Computed values

With ωB97M-V//ωB97X-D3(BJ), we obtain for the reaction MoClBr₄(g) + e⁻ → MoClBr₃⁺(g) + Br(g) + 2e⁻ (remark: not checked against measurements) a 0 K thermochemical threshold energy of 9.68 eV.

Calculations on C trapped at a vacancy of Ru in RuSi (Pm-3m) with PBEsol on rescaled r2SCAN geometries (remark: not checked against measurements) yield a log₁₀(N_vac/N_host) for a trapped C fraction of 0.5 at T = 100 °C of -13.1, a log₁₀(N_vac/N_host) for a trapped C fraction of 0.5 at T = 400 °C of -7.7 and a log₁₀(N_vac/N_host) for a trapped C fraction of 0.5 at T = 800 °C of -5.2.

Calculations on Pd in place of one Si atom 4.4 Å below the Si-terminated C54-TiSi2(111) surface (axes a < b < c) with r2SCAN+rVV10 on rescaled rev-vdW-DF2 geometries (remark: the same calculation in rev-vdW-DF2 missed its lab check on pure metals; the clean surface is partly reconstructed) yield an E_f(Pd_Si) with respect to solid Pd and Si of 0.74 eV.

With CCSD(T)//ωB97X-D3(BJ), we obtain for the gas-phase dissociative electron attachment e⁻ + Ru(allyl)I → RuI⁻ + allyl (remark: not checked against measurements) a 0 K thermochemical threshold energy of 1.59 eV.

With LAK + defect scattering theory, we obtain for aluminum on the copper site (Al_Cu) in AlCu₃ (Pmmn, orthorhombic) (the 2b Cu site, with the a axis shorter than b) (remark: not checked against measurements) a direction-averaged residual resistivity per atomic percent in the dilute limit of 2.46 μΩ cm per at.%.

With HSE06 on r2SCAN+rVV10 geometries, we obtain for a freestanding HfO₂ membrane with (001) faces and 6 cation layers, derived from the tetragonal P42/nmc polymorph (indexed on a 3.6 × 3.6 × 5.2 Å cell, with 1 HCl taken up on each face per 25 Å² cell) (remark: not checked against measurements; the film left that phase as it relaxed, and what it became depends on the search) a slab energy in excess of the bulk crystal and free HCl at 0 K, divided by the total area of both surfaces of 0.094 J/m², an E_form from bulk monoclinic P21/c and free molecular HCl at 0 K of 179.5 meV per cation and a reaction energy per HCl taken up by the bare film (negative if exothermic) of -1.960 eV.

Calculations on the splitting of a free TaCl(NH₂) molecule into neutral Ta(NH₂) and Cl fragments with B2GP-PLYP-D3(BJ)//ωB97X-D3(BJ) (remark: not checked against measurements; a ground state's spin is unsure; spin-contaminated) yield an energy required to break the bond at T = 0 K of 5.03 eV.

With r²SCAN, we obtain for the Mo atom at the [11̄00]-axis symmetric tilt grain boundary on the (112̄2) plane of hcp Ru (most stable site, one solute atom per 0.95 nm²) a d_min(Mo-Ru) at the Mo solute of 2.66 Å, a net atomic charge of the Mo solute (Bader) of 0.84 e and a Voronoi cell volume of the Mo solute of 14.4 Å^3.

Calculations on the reaction AsH2* + H* → AsH* + H2(g) (elimination from an adsorbed fragment; the group's H leaves with the other site's H) at a threefold atom at the trench's edge and the dimer atom that it bears (Ga-AsH2 and As-H) on otherwise clean GaAs(001)-β2(2×4) (2.55 nm² cell) with rev-vdW-DF2//r2SCAN+rVV10 (remark: not checked against measurements) yield a reaction energy including product desorption, at the best site found of 0.47 eV.

With scalar-relativistic Hartree-Fock, we obtain for the Cd + Au system (two neutral atoms in free space) (lowest electronic state found, classical scattering by the repulsive part of the potential, by centre-of-mass energy) (remark: not checked against measurements) a transport cross section at 100 eV of 5.82 Å², a transport cross section at 300 eV of 3.76 Å², a transport cross section at 1000 eV of 2.15 Å² and a transport cross section at 3000 eV of 1.21 Å².

With r2SCAN+rVV10 + harmonic transition-state theory on rescaled r2SCAN geometries and vibrations, we obtain for H migration by the interstitial mechanism in Mo (Im-3m) (no tunneling, under 1 bar of H2, as if the solution stayed dilute and no compound formed) (remark: the same calculation in r2SCAN missed its lab check on activation energies) a base-10 logarithm of the permeability in atoms per meter per second at 100 °C of 8.4, a base-10 logarithm of the permeability in atoms per meter per second at 400 °C of 13.2 and a base-10 logarithm of the permeability in atoms per meter per second at 800 °C of 15.4.

With r2SCAN+rVV10//PBE0-D3(BJ), we obtain for the gas-phase reaction SiI3N(CH3)2 → SiIN(CH3)2 + I2 (remark: not checked against measurements) a reaction enthalpy at 298 K of 275.9 kJ mol⁻¹.

Calculations on zinc in an interstitial position (Znᵢ) in ordered In₀.₇₅Al₀.₂₅As (P4̄3m, cubic) (an ordered alloy) with DD-RSH-CAM (remark: a further charge may be stable; a lower state may be missing; this method missed its lab check) yield a most positive stable charge state of 2 e and a lowest stable charge state q of 0.00 e.

With PBEsol ΔSCF on r2SCAN+rVV10 geometries, we obtain for a C atom (bonded to 2 C and N, and to W of the surface) of intact adsorbed aniline on bare (110)-oriented tungsten surface (coverage 0.88 per nm²) (remark: its lab check passed, but had no case like this) a binding energy of the C 1s photoemission line (zero at the Fermi level, calibrated using one measured line) of 285.92 eV.

With r²SCAN, we obtain for a Zn atom (bonded to 5 O; 3.91 Å from the defect) at an O vacancy holding one H (charge +1; as H on metal; the missing O was bonded to 2 In and 2 Zn; nearest metals Zn at 1.7 Å, In at 2.5 Å, In at 2.7 Å, Zn at 2.8 Å and Ga at 3.1 Å) in a-In–Ga–Zn–O with cation ratio In:Ga:Zn = 5:1:3 (remark: such values missed their lab check; a learned potential made the glass; includes a lasting rearrangement of the glass) a ⁶⁷Zn NQCC (C_Q) of -16.6 MHz and an asymmetry parameter η of the electric field gradient tensor of 0.47.

Calculations on the Au + Pb system (two neutral atoms in free space) (lowest electronic state found) with scalar-relativistic r2SCAN yield an ε_HOMO(R = 1 Å) of -6.11 eV, an ε_HOMO(R = 1.1 Å) of -5.78 eV, an ε_HOMO(R = 1.2 Å) of -5.01 eV, an ε_HOMO(R = 1.3 Å) of -4.80 eV, an ε_HOMO(R = 1.4 Å) of -5.14 eV and an ε_HOMO(R = 1.5 Å) of -4.84 eV.